{"formula": "wurtzite AlN", "sg": "P63mc, #186", "case": "iridium-on-aluminum substitution (Ir(Al)), charge -1, spin 3/2, about C3v symmetry, nucleus: Al with 4 N at 1.85 to 1.90 Å, 3.2 Å from the atom with the most spin, mean of 3 alike", "xc": "DD-PBE0 on HSE06 geometries", "aluminum-27 nuclear quadrupole coupling eQV_zz/h [MHz]": -2.91, "site spin magnetisation (Voronoi-cell integration) [electrons]": 0.011}
{"formula": "alpha-Al2O3", "sg": "R-3c", "case": "C on O's site next to Mg on Al's site, charge 0, spin 1/2, about C1 symmetry, nucleus: Al with 5 O at 1.85 to 1.98 Å and 1 C at 2.05 Å, 2.05 Å from the atom with the most spin", "xc": "HSE06", "aluminum-27 nuclear quadrupole coupling eQV_zz/h [MHz]": -5.03, "electric field gradient asymmetry parameter": 0.55, "site spin magnetisation (Voronoi-cell integration) [electrons]": 0.033, "s contribution to the site's PAW-sphere spin magnetisation [electrons]": 0.006, "atomic p spin population ρ_p (PAW sphere) [electrons]": 0.012, "atomic d spin population ρ_d (PAW sphere) [electrons]": 0.007}